[HISS] defect complex of an oxygen vacancy and an added hydrogen atom near the a-SiO₂/a-InGaZnO₄ heterointerface (model 2), z = 5.7 Å into amorphous SiO₂, with z = 0 at interface 2 (remark: one site in one model; shallow levels aren't counted; the passivant doesn't stay bonded at the defect; its depth differs with its charge): lowest-formation-energy charge state with the Fermi level at the valence band edge of amorphous InGaZnO₄ = 3 e, most stable charge state when EF lies at the CBM of a-InGaZnO₄ = 1 e